First-principles data

| Compound | Symmetry | System | Theory | Remark | Result |
|---|---|---|---|---|---|
| AlLa₂Si | Amm2 | - | MS1 | - | density of states N(E) averaged over approximately EF ± 0.4 eV 0.801 states/eV per atom |
| MoAl4 | Cm | Pt substituting for Mo (10-fold site), 1 in 6 | optB86b-vdW | - | density of states N(E) averaged over approximately EF ± 0.4 eV 0.298 states/eV per atom |
| Si₂Y₃ | P4/mbm | gadolinium substituting for yttrium (GdY) (4-fold site), 1/18 substitution | HSE06 | - | density of states N(E) averaged over approximately EF ± 0.4 eV 0.549 states/eV per atom; spin polarization near the Fermi level 15.18 %; net magnetic moment of the simulation cell (spin only) 11.34 μB; maximum site-projected spin moment 7.370 μB |
| CoIr₃ | Pmmm | ruthenium substituting for cobalt (RuCo), doped with 25% ruthenium | r2SCAN | - | density of states N(E) averaged over approximately EF ± 0.4 eV 0.939 states/eV per atom; spin polarization near the Fermi level -6.17 %; net magnetic moment of the simulation cell (spin only) 6.273 μB; maximum site-projected spin moment 1.912 μB |
| AuCMn₂ | R3̄m | lithium substituting for gold (LiAu), doped with 25% lithium | TM | - | density of states N(E) averaged over approximately EF ± 0.4 eV 0.510 states/eV per atom; spin polarization near the Fermi level -34.14 %; net magnetic moment of the simulation cell (spin only) 21 μB; maximum site-projected spin moment 2.820 μB |
| Ni5Cu7 | P3m1 | Pd substituting for Cu (site 1 of 7), 4.76% Pd | BEEF-vdW | - | density of states N(E) averaged over approximately EF ± 0.4 eV 0.929 states/eV per atom; spin polarization near the Fermi level -32.59 %; net magnetic moment of the simulation cell (spin only) 5.147 μB; maximum site-projected spin moment 0.568 μB |
| BaMo₃Te₃ | P6₃/m | - | r²SCAN-L | - | density of states N(E) averaged over approximately EF ± 0.4 eV 0.590 states/eV per atom |
| 1T-tantalum(IV) sulfide | - | selenium substituting for tantalum (SeTa), 1/9 substitution | LDA | - | density of states N(E) averaged over approximately EF ± 0.4 eV 0.401 states/eV per atom |
| HfPd₄Sc₃ | R3̄m | niobium substituting for hafnium (NbHf), 1/4 substitution | rev-vdW-DF2 | - | density of states N(E) averaged over approximately EF ± 0.4 eV 0.838 states/eV per atom |
| BiPTi₂ | P6₃/mmc | - | PBEsol | - | density of states N(E) averaged over approximately EF ± 0.4 eV 0.547 states/eV per atom |
| YPdSn | P-62m | Zr substituting for Y, 16.7% Zr | HSE06 | - | density of states N(E) averaged over approximately EF ± 0.4 eV 0.273 states/eV per atom |
| Ag₉Al₂Zn | P4/mmm | palladium substituting for silver (PdAg) (site 3 of 4), 1/18 substitution | r²SCAN+SOC | - | density of states N(E) averaged over approximately EF ± 0.4 eV 0.298 states/eV per atom |
| ordered Hf₀.₂₅Zr₁.₇₅S | C2/m | closely spaced dopants | r2SCAN | - | density of states N(E) averaged over approximately EF ± 0.4 eV 0.466 states/eV per atom; energy change ΔE on forming the pair from isolated defects 0.005 eV |
| SrRh2B2N | I4/mmm | Ca substituting for Sr, 1 in 5 | AM05 | - | density of states N(E) averaged over approximately EF ± 0.4 eV 0.306 states/eV per atom |
| IrPtSi₄ | Fddd | - | r²SCAN+SOC | - | density of states N(E) averaged over approximately EF ± 0.4 eV 0.202 states/eV per atom |
| Au₄Ca₃Y | Im3̄m | - | optB86b-vdW | - | density of states N(E) averaged over approximately EF ± 0.4 eV 0.648 states/eV per atom |
| rhombohedral antimony | R3̄m | substitutional gold impurity (AuSb), doped with 3.12% gold | AM05 | - | density of states N(E) averaged over approximately EF ± 0.4 eV 0.309 states/eV per atom |
| C₂N₃Ta₅ | Cm | neutral vacancy on the tantalum sublattice (VTa) (site 1 of 5), 30-atom supercell | rev-vdW-DF2 | - | density of states N(E) averaged over approximately EF ± 0.4 eV 0.423 states/eV per atom |
| YZnSn | P63/mmc | La substituting for Y (next to 6 Zn), 1 in 12 | PBEsol | - | density of states N(E) averaged over approximately EF ± 0.4 eV 0.213 states/eV per atom |
| AlB₈Ta₃ | P6/mmm | chlorine substituting for boron (ClB) (site 1 of 2), doped with 4.17% chlorine | v2-sregTM | - | density of states N(E) averaged over approximately EF ± 0.4 eV 0.210 states/eV per atom |
| MnAu12Cu3 | P4/mmm | neutral Au-on-Cu antisite (site 2 of 2), 32-atom cell | r2SCAN | doubtful | density of states N(E) averaged over approximately EF ± 0.4 eV 0.321 states/eV per atom |
| HfPt₄Se₉Te | P3m1 | neutral vacancy on the platinum sublattice (VPt) (site 2 of 4), 45-atom supercell | HISS | - | density of states N(E) averaged over approximately EF ± 0.4 eV 0.201 states/eV per atom |
| NbMoCr4 | F-43m | neutral Cr vacancy, 24-atom cell | r²SCAN+rVV10 | - | density of states N(E) averaged over approximately EF ± 0.4 eV 1.060 states/eV per atom |
| Zr3Ti3GeSi2 | P31m | V substituting for Ti, 1 in 9 | PBEsol | - | density of states N(E) averaged over approximately EF ± 0.4 eV 0.719 states/eV per atom |